Calculated properties

DFT-r2SCAN run on S5TaTe3W3 (P3m1) finished: density of states within about 0.4 eV of the Fermi level = 0.208 states/eV per atom
DFT-HSE06 run on Ga2O4Ta (Imma) finished: density of states within about 0.4 eV of the Fermi level = 0.121 states/eV per atom
DFT-r2SCAN run on Pb3MnBi2O9 (P-3m1) finished: density of states within about 0.4 eV of the Fermi level = 0.085 states/eV per atom, spin polarisation near the Fermi level = 7.13 %, largest spin moment on one atom = 2.860 μB
AM05 run on PbSi5 (Fmm2), -1% strain applied along the [100] axis finished: density of states within about 0.4 eV of the Fermi level = 0.134 states/eV per atom